DFT results

Crystal, Space group, Case, Theory, Remark, Net moment [μB/atom]
trigonal CoPtNi, No. 156, -, WC, -, 0.89
Cu2CoSn, Cmcm, -, GGA-PBE, doubtful, 0.09
stannite-type Cu2MnSnSe4, -, -, RPBE, -, 0.60
FePtNi2, Pmm2, -, AM05, -, 1.17
CoI2, -, "sheet, two layers, turned 180°, I over a deeper I", r²SCAN, -, 1.00
orthorhombic MnPtSe2, No. 51, -, GGA-PBEsol, -, 0.80
orthorhombic FeCoB2, No. 31, -, GGA-PBEsol, -, 0.28
orthorhombic HfFeNi, No. 74, 1 + 1 superlattice, LDA (VWN), -, 0.45